| Formula | Space group | System | Method | Remark | Result |
|---|---|---|---|---|---|
| tetragonal Co₂UGe₂ | I4/mmm | +2.4% biaxial (001) strain at constant perpendicular cell length | PBEsol+SOC | doubtful: the cells may be in different spin or electronic states, so their differences needn't come from the stated change | density of states within about 0.2 eV of the Fermi level 1.832 states/eV per atom; largest spin moment on one atom 0.738 μB; largest orbital moment on one atom, in size 0.099 μB |
| hexagonal Bi₂MgN | P6₃/mmc | - | AM05 | doubtful | density of states within about 0.2 eV of the Fermi level 0.401 states/eV per atom |
| cubic Co₂Mg | Fd3̄m | - | LDA+SOC | - | density of states within about 0.2 eV of the Fermi level 1.513 states/eV per atom; largest spin moment on one atom 1.245 μB; largest orbital moment on one atom, in size 0.083 μB |
| rhombohedral CrCuTe₂ | R3̄m | at p = 2 GPa | GGA-PBEsol | - | density of states within about 0.2 eV of the Fermi level 0.300 states/eV per atom; mean Fermi velocity 3.017 10⁵ m/s; spin polarisation near the Fermi level 19.00 %; largest spin moment on one atom 2.941 μB |